Computed values

| compound | symmetry | case | method | remark | result |
|---|---|---|---|---|---|
| PtIr2Zr | P4/mmm | - | r2SCAN+rVV10 | - | DOS within ~0.2 eV of EF 0.420 states/eV per atom; Fermi velocity averaged over the Fermi surface 6.350 10⁵ m/s |
| GaV4Ge | P4/mmm | -1% biaxial strain in the (001) plane | mBEEF | - | DOS within ~0.2 eV of EF 0.664 states/eV per atom; E_strain 3.008 meV per atom; avg. in-plane stress (+ = tension) -4.398 GPa |
| Ga2InPd4Sc | P4/mmm | - | GGA-PBEsol | - | DOS within ~0.2 eV of EF 0.453 states/eV per atom |
| Ca2PtNiGe2 | P-4m2 | - | GGA-PBEsol | - | DOS within ~0.2 eV of EF 0.719 states/eV per atom; VRH shear modulus G 29.63 GPa; Young's modulus (Voigt–Reuss–Hill average) 77.46 GPa; c11 116.8 GPa; c12 24.52 GPa; c13 56.82 GPa |
| MnFe2Ga | Fm-3m | on the lattice of MnFe2Si | vdW-DF-cx | - | DOS within ~0.2 eV of EF 0.395 states/eV per atom; Fermi velocity averaged over the Fermi surface 1.618 10⁵ m/s; spin polarisation near the Fermi level 72.65 %; max. atomic spin moment ms 2.191 Bohr magnetons |
| ordered Ta0.5Nb0.5V2 | F-43m | - | LDA (VWN) | - | DOS within ~0.2 eV of EF 1.556 states/eV per atom |
| Ba3Sr | Pm-3m | - | GGA-PBEsol | - | DOS within ~0.2 eV of EF 1.734 states/eV per atom; Fermi velocity averaged over the Fermi surface 2.253 10⁵ m/s; Drude plasma energy ħω_p averaged over directions 2.373 eV; ⟨ρλ⟩ (orientational average) 22.75 10⁻¹⁶ Ω m² |
| Ni2AuCd | P4/mmm | +1% uniaxial strain along [100], other dimensions held | r2SCAN+SOC | - | DOS within ~0.2 eV of EF 0.940 states/eV per atom; Fermi velocity averaged over the Fermi surface 2.836 10⁵ m/s; E_strain 0.937 meV per atom; uniaxial tensile stress (negative in compression) 2.140 GPa |
| AlV2 | I4/mmm | - | TPSS | - | DOS within ~0.2 eV of EF 0.915 states/eV per atom; Fermi velocity averaged over the Fermi surface 2.770 10⁵ m/s |
| Pb2Sc3 | R-3m | - | HISS | - | DOS within ~0.2 eV of EF 0.426 states/eV per atom |
| L10 CuPd | P4/mmm | - | HISS+SOC | - | DOS within ~0.2 eV of EF 0.176 states/eV per atom; Fermi velocity averaged over the Fermi surface 11.20 10⁵ m/s |
| hexagonal vanadium disilicide | - | - | r²SCAN | - | DOS within ~0.2 eV of EF 0.541 states/eV per atom |
| Ag4Pd2Y | I4/mmm | - | GGA-PBEsol | - | DOS within ~0.2 eV of EF 0.429 states/eV per atom; VRH shear modulus G 35.42 GPa; Young's modulus (Voigt–Reuss–Hill average) 97.08 GPa; c11 161.0 GPa; c12 129.8 GPa; c13 82.82 GPa |
| rhombohedral elemental antimony | - | +1% biaxial strain in the (11-20) plane, other dimensions held | HSE12 | doubtful: the k-mesh, or the interpolation on it, may be too coarse | DOS within ~0.2 eV of EF 0.038 states/eV per atom |
| ordered PbGe0.25Sn0.75 | Amm2 | -2.4% biaxial strain in the (010) plane | LDA | - | DOS within ~0.2 eV of EF 0.163 states/eV per atom; E_strain 9.012 meV per atom; avg. in-plane stress (+ = tension) -1.672 GPa |
| TiPtRu2 | P4/mmm | - | LAK | - | DOS within ~0.2 eV of EF 1.019 states/eV per atom; Fermi velocity averaged over the Fermi surface 4.143 10⁵ m/s |
| MgLu3C | Pm-3m | - | HSE | - | DOS within ~0.2 eV of EF 0.535 states/eV per atom |
| Y2SiS | P4/mmm | - | r²SCAN | - | DOS within ~0.2 eV of EF 0.166 states/eV per atom; Fermi velocity averaged over the Fermi surface 6.006 10⁵ m/s |
| CaZrPd2 | P4/mmm | - | HSEsol | - | DOS within ~0.2 eV of EF 0.477 states/eV per atom |
| BiSnAg4 | F-43m | - | r²SCAN | - | DOS within ~0.2 eV of EF 0.362 states/eV per atom |
| Al2GaAuLa | Imm2 | - | WC | - | DOS within ~0.2 eV of EF 0.267 states/eV per atom |
| Al3Cu | Pmmn | - | GGA-PBEsol | - | DOS within ~0.2 eV of EF 0.305 states/eV per atom |
| Ga2NAs | P3m1 | -1% biaxial strain in the (0001) plane | rMS-RPBEl | - | DOS within ~0.2 eV of EF 0.138 states/eV per atom; E_strain 1.178 meV per atom; avg. in-plane stress (+ = tension) -1.278 GPa |
| Cr2Ta | Fd-3m | -2% uniaxial strain along [111] | HSE | - | DOS within ~0.2 eV of EF 0.528 states/eV per atom; E_strain 4.490 meV per atom; uniaxial tensile stress (negative in compression) -5.414 GPa |
| SnAu2Pd2 | I4/mmm | - | r²SCAN | - | DOS within ~0.2 eV of EF 0.340 states/eV per atom; Drude plasma energy ħω_p averaged over directions 6.362 eV; basal-plane Drude plasma energy ħω_p 6.927 eV; free-carrier plasma energy in the c direction 5.044 eV; ⟨ρλ⟩ (orientational average) 11.16 10⁻¹⁶ Ω m²; in-plane ρ0 × λ (⊥ c) 9.465 10⁻¹⁶ Ω m² |
| delta-Ni3Ta | - | - | WC | - | DOS within ~0.2 eV of EF 0.619 states/eV per atom |
| Ni2MgCa2 | Immm | - | HSE | - | DOS within ~0.2 eV of EF 0.359 states/eV per atom |
| Sr2ZnAl3 | Cm | - | LDA | - | DOS within ~0.2 eV of EF 0.442 states/eV per atom |
| NiIrW6 | Pm-3 | on the lattice of Nb6IrNi | r²SCAN | - | DOS within ~0.2 eV of EF 1.218 states/eV per atom |
| CuRuW2 | Cmmm | on the lattice of W2RuPt | SOGGA11 | - | DOS within ~0.2 eV of EF 0.647 states/eV per atom |
| RhFeSi2 | P4/mmm | - | HSE | - | DOS within ~0.2 eV of EF 0.263 states/eV per atom; spin polarisation near the Fermi level 25.05 %; VRH shear modulus G 40.47 GPa; Young's modulus (Voigt–Reuss–Hill average) 113.9 GPa; c11 245.0 GPa; c12 208.0 GPa |
| V4As2CN | P-3m1 | on the lattice of V4Au2CN | HSE | - | DOS within ~0.2 eV of EF 0.803 states/eV per atom |